Calculated properties

Q: What does PBEsol ΔSCF on r²SCAN+rVV10 geometries give for a surface Y atom (bonded to 5 O; 1.4 Å below the adsorbate-free surface's top heavy atom) beside the adsorbed product of the step O-H* + HfCl4 → O-HfCl3* + HCl on hydroxylated bixbyite Y2O3(111) surface with 3.1 bridging OH groups per nm² (coverage 0.52 per nm²) (remark: its lab check passed, but had no case like this; the product may have lower forms; less sure for a transition metal in a compound)?
A: The yttrium 3d5/2 core-electron binding energy shift (ΔCEBE) from the same level in the substrate is 0.33 eV.